First-principles data

r²SCAN with HSE06 band edges gives the point defect Na_{i} in zincblende gallium phosphide (F-43m) (in the growth that favours it most, with chemical potentials relative to the elements of -0.46 eV for Na) (remark: a lower state may be missing; not checked against measurements) a defect formation energy ΔH_D,q (q = +1, E_F = E_V) of 0.62 eV and a formation energy (E_F = E_g/2) of 1.75 eV.
r²SCAN+rVV10 with HSE06 band edges gives interstitial Ti in wurtzite CdS (P63mc) (in the growth that favours it most, with chemical potentials relative to the elements of -1.84 eV for Ti) (remark: a lower state may be missing; an unsure finite-size correction; not checked against measurements) a defect formation energy ΔH_D,q (q = +4, E_F = E_V) of -1.41 eV and a defect formation energy ΔH_D,q (q = +3, E_F = E_V) of -1.53 eV.
HSE06 gives Cu on Ga's site in α-Ga2O3 (R-3c) (with the pure elements as reservoirs) (remark: not checked against measurements) a defect formation energy ΔH_D,q (q = -2, E_F = E_V) of 10.92 eV.
r²SCAN with HSE06 band edges predicts that the point defect Mg_{Hf} in ferroelectric orthorhombic hafnium oxide (in the growth that favours it most, with chemical potentials relative to the elements of -4.85 eV for Mg and -9.15 eV for Hf) (remark: the defect may not keep this charge in a larger cell; not checked against measurements) has a defect formation energy ΔH_D,q (q = +2, E_F = E_V) of 3.28 eV.
r²SCAN with HSE06 band edges predicts that Ba on C's site in 4H-SiC (P63mc) (on the 2b site with 4 Si neighbours at a mean 1.88 Å, in the growth that favours it most, with chemical potentials relative to the elements of -0.74 eV for Ba and -0.28 eV for C) (remark: an unsure finite-size correction; not converged with the cell's size; not checked against measurements) has a defect formation energy ΔH_D,q (q = +5, E_F = E_V) of 7.33 eV.
r²SCAN with HSE06 band edges predicts that the point defect Ru_{Nb} in B-niobium pentoxide (in the growth that favours it most, with chemical potentials relative to the elements of -1.39 eV for Ru and -7.36 eV for Nb) (remark: not checked against measurements) has a defect formation energy ΔH_D,q (q = -3, E_F = E_V) of 10.28 eV and a formation energy (E_F = E_g/2) of 1.03 eV.
r²SCAN with HSE06 band edges predicts that the point defect Pt_{i} in alpha-germanium (in the growth that favours it most, with chemical potentials relative to the elements of -1.02 eV for Pt) (remark: an unsure finite-size correction; a lower state may be missing; the defect may not keep this charge in a larger cell; not checked against measurements) has a defect formation energy ΔH_D,q (q = +2, E_F = E_V) of 2.91 eV and a defect formation energy ΔH_D,q (q = +1, E_F = E_V) of 2.80 eV.
r²SCAN+rVV10 with HSE06 band edges predicts that the point defect Ar_{i} in 2H-molybdenum disulfide (P63/mmc) (in the growth that favours it most, with chemical potentials relative to the elements of 0 eV for Ar) (remark: a lower state may be missing; not converged with the cell's size; not checked against measurements) has a defect formation energy ΔH_D,q (q = 0, E_F = E_V) of 3.85 eV and a formation energy (E_F = E_g/2) of 3.85 eV.
r²SCAN with HSE06 band edges predicts that the point defect Ar_{i} in anatase (titanium dioxide) (in the growth that favours it most, with chemical potentials relative to the elements of 0 eV for Ar) (remark: a lower state may be missing; not checked against measurements) has a defect formation energy ΔH_D,q (q = +1, E_F = E_V) of 4.28 eV and a defect formation energy ΔH_D,q (q = 0, E_F = E_V) of 5.64 eV.
r²SCAN with HSE06 band edges predicts that the point defect Cl_{i} in Al7GaN8 (Cm) (an ordered alloy, in the growth that favours it most, with chemical potentials relative to the elements of -1.69 eV for Cl) (remark: a lower state may be missing; not checked against measurements) has a defect formation energy ΔH_D,q (q = +1, E_F = E_V) of 5.83 eV, a defect formation energy ΔH_D,q (q = -1, E_F = E_V) of 12.41 eV and a formation energy (E_F = E_g/2) of 8.44 eV.
r²SCAN+rVV10 with HSE06 band edges gives the point defect Mo_{i} in rhombohedral antimony telluride (R-3m) (in the growth that favours it most, with chemical potentials relative to the elements of -0.48 eV for Mo) (remark: an unsure finite-size correction; a lower state may be missing; the defect may not keep this charge in a larger cell; not checked against measurements) a defect formation energy ΔH_D,q (q = +4, E_F = E_V) of 2.48 eV.
r²SCAN with HSE06 band edges predicts that the point defect Zn_{Ba} in tetragonal perovskite barium titanate (in the growth that favours it most, with chemical potentials relative to the elements of -2.18 eV for Zn and -5.78 eV for Ba) (remark: the perfect host is probably unstable at 0 K; not checked against measurements) has a defect formation energy ΔH_D,q (q = 0, E_F = E_V) of 1.54 eV and a formation energy (E_F = E_g/2) of 1.54 eV.
r²SCAN with HSE06 band edges gives the point defect Sb_{B} in zincblende boron phosphide (F-43m) (in the growth that favours it most, with chemical potentials relative to the elements of 0 eV for Sb and -0.96 eV for B) (remark: not converged with the cell's size; not checked against measurements) a defect formation energy ΔH_D,q (q = +1, E_F = E_V) of 4.62 eV and a defect formation energy ΔH_D,q (q = 0, E_F = E_V) of 6.16 eV.
HSE06 predicts that Ir on Y's site in cubic Y2O3 (Ia-3) (on the 8a site with 6 O neighbours at a mean 2.28 Å, with the pure elements as reservoirs) (remark: a hybrid suits this metal reservoir poorly; not checked against measurements) has a defect formation energy ΔH_D,q (q = -1, E_F = E_V) of 13.27 eV and a defect formation energy ΔH_D,q (q = -2, E_F = E_V) of 17.98 eV.
r²SCAN with HSE06 band edges gives the point defect Cu_{i} in GeSi3 (P-4m2) (an ordered alloy, in the growth that favours it most, with chemical potentials relative to the elements of -0.1 eV for Cu) (remark: a lower state may be missing; not checked against measurements) a defect formation energy ΔH_D,q (q = +1, E_F = E_V) of 1.14 eV, a defect formation energy ΔH_D,q (q = 0, E_F = E_V) of 1.91 eV and a formation energy (E_F = E_g/2) of 1.60 eV.
r²SCAN with HSE06 band edges gives the point defect Si_{i} in cubic aluminum phosphide (in the growth that favours it most, with chemical potentials relative to the elements of 0 eV for Si) (remark: a lower state may be missing; the guest may have taken a host atom's site; an unsure finite-size correction; not checked against measurements) a defect formation energy ΔH_D,q (q = +4, E_F = E_V) of 0.41 eV.
r²SCAN with HSE06 band edges predicts that Mo on Al's site in YAl3N4 (Cm) (an ordered alloy, on the 2a site with 4 N neighbours at a mean 1.95 Å, in the growth that favours it most, with chemical potentials relative to the elements of 0 eV for Mo and -1.93 eV for Al) (remark: the host itself is unstable; the chemical potentials are unsure; an unsure finite-size correction; not checked against measurements) has a defect formation energy ΔH_D,q (q = +3, E_F = E_V) of -4.44 eV.
r²SCAN+rVV10 with HSE06 band edges + a hydrogenic model with r²SCAN's band mass gives Cu on Ge's site in alpha-GeSe (Pnma) (in the growth that favours it most, with chemical potentials relative to the elements of -0.21 eV for Cu and 0 eV for Ge) (remark: not checked against measurements) a defect formation energy ΔH_D,q (q = 0, E_F = E_V) of 1.08 eV.
HSE06 gives the point defect Ta_{i} in alpha-aluminum fluoride (with the pure elements as reservoirs) (remark: a lower state may be missing; an unsure finite-size correction; a hybrid suits this metal reservoir poorly; not checked against measurements) a defect formation energy ΔH_D,q (q = +5, E_F = E_V) of -15.26 eV.
r²SCAN with HSE06 band edges gives the point defect P_{N} in β-silicon nitride (on the 6h site with 3 Si neighbours at a mean 1.74 Å, in the growth that favours it most, with chemical potentials relative to the elements of -0.11 eV for P and -2.04 eV for N) (remark: not converged with the cell's size; the defect may not keep this charge in a larger cell; an unsure finite-size correction; not checked against measurements) a defect formation energy ΔH_D,q (q = +4, E_F = E_V) of 2.95 eV and a defect formation energy ΔH_D,q (q = +3, E_F = E_V) of 2.39 eV.
r²SCAN with HSE06 band edges predicts that the point defect Nb_{Al} in zincblende aluminum arsenide (in the growth that favours it most, with chemical potentials relative to the elements of -1.35 eV for Nb and -1.01 eV for Al) (remark: not checked against measurements) has a defect formation energy ΔH_D,q (q = +2, E_F = E_V) of 1.37 eV, a defect formation energy ΔH_D,q (q = +1, E_F = E_V) of 1.67 eV, a defect formation energy ΔH_D,q (q = 0, E_F = E_V) of 2.45 eV, a defect formation energy ΔH_D,q (q = -1, E_F = E_V) of 4.73 eV, a defect formation energy ΔH_D,q (q = -2, E_F = E_V) of 7.61 eV and a formation energy (E_F = E_g/2) of 2.45 eV.
r²SCAN with HSE06 band edges predicts that Ru on Ti's site in tetragonal PbTiO3 (P4mm) (in the growth that favours it most, with chemical potentials relative to the elements of 0 eV for Ru and -6.58 eV for Ti) (remark: not converged with the cell's size; the defect may not keep this charge in a larger cell; not checked against measurements) has a defect formation energy ΔH_D,q (q = +3, E_F = E_V) of -0.52 eV.
r²SCAN with HSE06 band edges gives interstitial F in Cu2O (Pn-3m) (in the growth that favours it most, with chemical potentials relative to the elements of -2.8 eV for F) (remark: a lower state may be missing; not checked against measurements) a defect formation energy ΔH_D,q (q = -1, E_F = E_V) of 1.88 eV and a formation energy (E_F = E_g/2) of 0.86 eV.
HSE06 predicts that the point defect Mg_{B} in cubic boron nitride (with the pure elements as reservoirs) (remark: not converged with the cell's size; not checked against measurements) has a defect formation energy ΔH_D,q (q = +1, E_F = E_V) of 7.23 eV.